Calculated properties

At the HSE06+D3(BJ) level, bromine replacing selenium (next to 2 In, 1 Sb and 1 Se) in In1 Sb1 Se4 (P2/m, #10) (site fraction 1/16) (remark: doubtful: it includes the strain energy of another functional's geometry) shows a substitution energy of -1.6 eV.
According to mBEEF, tantalum replacing hafnium (site 2 of 2) in hafnium zirconium sulfide (Hf4ZrS10) (P-3m1, #164) (site fraction 1/12) (remark: doubtful: it includes the strain energy of another functional's geometry) has a substitution energy of 2.7 eV.
At the r²SCAN+SOC level, selenium replacing nitrogen (site 1 of 2) in gamma-Nb4N3 (I4/mmm, #139) (site fraction 1/15) (remark: doubtful: it includes the strain energy of another functional's geometry) shows a substitution energy of 4.1 eV.
According to PET-OMat-S (machine-learned potential), Ga substituting for Ge (site 2 of 4) in La2NiCuGe4 (C2) (1 in 16) has a substitution energy of 0.2 eV.
According to rMS-RPBEl, molybdenum replacing aluminum in L12 TiAl3 (site fraction 1/24) (remark: doubtful: it includes the strain energy of another functional's geometry) has a substitution energy of -0.2 eV.
According to SevenNet-l3i5 (machine-learned potential), silver replacing gold (site 2 of 2) in Au-Cu compound Au3Cu (Pmmn, #59) (site fraction 1/24) has a substitution energy of 0.0 eV.
According to HSE06 hybrid DFT, aluminum replacing germanium in ruthenium zinc gallium germanide (Ru4Zn2GaGe) (P4/mmm, #123) (site fraction 1/4) (remark: doubtful: it includes the strain energy of another functional's geometry) has a substitution energy of -0.3 eV.
According to DFT (PBEsol), Fe substituting for Ni in La5Ni2Al (Fmmm) (1 in 8) has a substitution energy of 0.8 eV.
At the HSE06 hybrid DFT level, Pb substituting for Al in Cu2Al2S3Se (C2) (1 in 8) shows a substitution energy of 3.3 eV.
According to r²SCAN+SOC, In substituting for Zn in AuCu3Zn4 (P4/mmm) (1 in 16) (remark: doubtful: it includes the strain energy of another functional's geometry) has a substitution energy of 0.5 eV.
At the DFT (PBEsol) level, gallium replacing germanium (site 2 of 3) in zirconium nickel germanide (ZrNi6Ge6) (P-31m, #162) (site fraction 1/18) shows a substitution energy of -0.3 eV.
According to r2SCAN meta-GGA, P substituting for O (next to 3 Mg and 1 Zn) in MgZnO2 (Pmc21) (1 in 16) has a substitution energy of 7.1 eV.
According to r2SCAN meta-GGA, Hf substituting for Ca in CaRuPd2Ga4 (R-3m) (1 in 4) has a substitution energy of 1.0 eV.
At the HSE06 hybrid DFT level, silicon replacing gallium in silver copper gallium sulfide (AgCu2GaS4) (I-42m, #121) (site fraction 1/4) shows a substitution energy of -0.8 eV.
According to HSE06 hybrid DFT, Ti substituting for Pd in B2 PdCu (Pm-3m) (1 in 16) has a substitution energy of -0.7 eV.
At the DFT (PBEsol) level, oxygen replacing sulfur (site 4 of 7) in In8 S7 Se1 (Pm, #6) (site fraction 1/14) (remark: doubtful: it relaxed to a cell whose proportions differ from the given one's by over 8%) shows a substitution energy of -1.1 eV.
According to WC, Bi substituting for Hg in SrHgO2 (R-3m) (1 in 7) (remark: doubtful: it includes the strain energy of another functional's geometry) has a substitution energy of 0.2 eV.
At the DFT (PBEsol) level, tellurium replacing antimony in Ga4 P3 Sb1 (P1, #1) (site fraction 1/4) shows a substitution energy of 0.3 eV.
According to DFT (PBEsol), Zn substituting for Ga in Nb4InGaB2 (P-6m2) (1 in 4) has a substitution energy of 0.9 eV.
At the r²SCAN+rVV10 level, copper replacing nickel in Sc-Ni-Au compound Sc3NiAu2 (P4/mmm, #123) (site fraction 1/4) shows a substitution energy of 0.4 eV.
According to PET-OMat-S (machine-learned potential), chromium replacing copper in wurtzite-stannite MgCu2SiS4 (site fraction 1/8) has a substitution energy of 0.9 eV.
According to DFT (PBEsol), chlorine replacing arsenic in SC16 GaAs (site fraction 1/16) has a substitution energy of 0.1 eV.
According to r2SCAN meta-GGA, selenium replacing gallium (site 1 of 2) in hexagonal Ga2S3 (P61, #169) (site fraction 1/12) has a substitution energy of 3.6 eV.
According to PET-OMat-S (machine-learned potential), tin replacing silicon (site 3 of 4) in Ge1 Si3 (P-4m2, #115) (site fraction 1/24) has a substitution energy of 0.5 eV.